| Formula | Symmetry | System | Theory | Remark | Result |
|---|---|---|---|---|---|
| Ca-substituted ZnO in the layered hexagonal phase, kept flat, with Ca at 25% cation-site occupancy | - | clamped to the wurtzite phase's (0001) plane at -3% biaxial strain, one quasi-random Zn36Ca12O48 cell | r²SCAN+rVV10 | - | cell volume divided by the number of cation sites 25.23 Å3; axial ratio c/a 1.667; mean biaxial stress (tension positive) -11.5 GPa |
| Pt/1T-ZrS2 monolayer (single adatom) | - | - | r²SCAN+rVV10 | this method missed its lab check on metal adatoms | atomic adsorption energy with respect to the isolated atom (negative means binding) -4.977 eV |
| H2O2 adsorbate on a hydroxylated In2O3(111) surface (bixbyite structure) with a bridging OH coverage of 3.4 per nm² | - | coverage 0.56 per nm², intact | r²SCAN+rVV10 | - | minimum O-In distance between adsorbate O and surface In 2.27 Å; shortest hydrogen bond (O-H···O), adsorbate H to acceptor 1.50 Å; largest change in oxygen-hydrogen bond length on adsorption 0.067 Å; largest change in O–O bond distance upon adsorption 0.010 Å |
| the reaction SiH2I2* → SiH2I* + I* on Ru/Si-terminated CsCl-type RuSi(110) precovered with 2.1 tmm per nm² | - | 0.97 nm² cell, tmm: trimethylenemethane | RPBE//rev-vdW-DF2 | not checked against measurements; the surface itself rearranges; the layer rearranges into a higher form than its reference, and a lower one may exist; it may split as it lands | ΔrE for separately adsorbed species -1.38 eV |
| rutile SnO2 | P42/mnm | C on O's site, net spin 1 μB at charge +5 and 0 μB at charge +4, in a metastable form at charge +4 | r²SCAN | it has rearranged away from the named sites; one charge is never the lowest (negative U); the same atoms are lower as another defect; an unsure charge correction; from an extrapolated curve; such values missed their lab check | relaxation energy in charge state +4, from the equilibrium geometry of charge state +5 0.61 eV; Huang–Rhys factor in charge state +4, starting from the geometry of charge state +5 24 |
| interstitial K in amorphous Sc2O3 | - | charge +1, Fermi level at mid-gap, mean over cells' lowest sites | HSE06 on r²SCAN geometries | not checked against measurements; a learned potential made the glass | solution energy relative to a free K atom -1.46 eV |
| amorphous In-Ga-Zn oxide (In:Ga:Zn = 1:3:2) | - | Ga atom (bonded to 4 O; 3.13 Å from the defect) at interstitial H (charge +1; as a hydroxyl; nearest metals Ga at 2.3 Å, Ga at 2.4 Å, Zn at 2.5 Å, Zn at 2.9 Å and Ga at 3.1 Å) | r²SCAN | not checked against measurements; a learned potential made the glass; includes a lasting rearrangement of the glass; without the cell's charged background, about 0.2 eV higher per unit of positive charge; with the core hole its sign may differ | initial-state contribution to the Ga 1s binding energy shift from the average over Ga atoms in the defect-free film -0.01 eV; change in the atom's initial-state Ga 1s binding energy on introducing the defect 0.02 eV |
| zinc-blende InP | No. 216 | Au interstitial (Au_i), in the lowest form on its migration path | r²SCAN | a rival form or path lies close; this method missed its lab check | lowest diagonal component of the elastic dipole tensor in its principal axes, for charge state +1 and a Fermi level at the valence band edge (positive if it swells the crystal) 8.1 eV; middle eigenvalue of the elastic dipole tensor, charge state +1, EF at the valence band maximum (positive for lattice expansion) 8.4 eV; largest principal value of the elastic dipole tensor in charge state +1 with the Fermi level at the VBM (positive for lattice expansion) 8.4 eV |
| H-covered Ge(001)-2×1 | - | reaction Si3H8(g) + H* → Si2H5* + SiH4(g) (exchange with a surface group; the molecule's Si atom gives one of its own H atoms to the leaving group, and takes the surface's) at a surface Sn atom next to Ge, 2.56 nm² cell | HSE06-D3(BJ)//r²SCAN+rVV10 | not checked against measurements; a lower path may exist | surface reaction barrier from the adsorbed reactant, E_act 1.74 eV; apparent barrier referenced to separated reactants 1.06 eV; Ea,rev (from adsorbed products) 2.02 eV; overall reaction barrier, maximum energy rise from any state to a subsequent state, including product desorption 1.74 eV |
| reaction AlH2Cl* → AlHCl* + H* on Al-terminated D023-ZrAl3(110) | - | - | harmonic transition-state theory on RPBE//rev-vdW-DF2 | - | 200 °C forward rate constant, log10(k/s⁻¹) 10.1; 300 °C forward rate constant, log10(k/s⁻¹) 10.7; 400 °C forward rate constant, log10(k/s⁻¹) 11.2; log10(k_rev/s⁻¹) at 300 °C, per site at unit coverages 11.7; log10 of the reactive sticking coefficient at 300 °C 0.0 |
| amorphous Ga-Zn oxide (Ga:Zn = 1:1) | - | Ga atom (bonded to 4 O at 1.82 to 1.90 Å), defect-free, quenched sample 5 | r²SCAN with semicore states | such values missed their lab check; a learned potential made the glass | ⁷¹Ga quadrupole coupling C_Q (eQV_zz/h) 11.5 MHz |
| zinc-blende ZnS(110) with one H2S per top-layer Zn, one third dissociated to SH + H | - | O atom (bonded to S and Zn of the surface) of reacted O3 (split into HO2 (with H from the slab, on S) and HOS (with SH from the slab, on Zn)), coverage 0.82 per nm² | PBEsol ΔSCF on r²SCAN+rVV10 geometries | its lab check passed, but had no case like this; the surface is metastable, as it has a lower form; other products may be lower | BE(O 1s) relative to E_vac of the surface prior to adsorption (single-line experimental calibration) 537.55 eV |